At the r²SCAN on r²SCAN+rVV10 geometries level, a C atom (in a molecule with no bond to the surface; bonded to H, 2 C and Ir; C-C 1.43 to 1.52 Å, C-Ir 2.12 Å; one of 4 alike) of intact adsorbed (1,5-cyclooctadiene)(ethylcyclopentadienyl)iridium on α-cristobalite SiO2(101) with 4.9 single silanols per nm² (coverage 0.61 per nm²) shows an initial-state Bader charge of C (no core hole) of -0.07 e, a final-state partial charge on C from Bader analysis, including the charge of the core hole of -1.12 e, an increase in the adsorbate's Bader electron population with the core hole (an overestimate of the charge transfer) of 0.06 and a range of initial-state C 1s core-level shifts among like atoms (max − min) of 0.15 eV.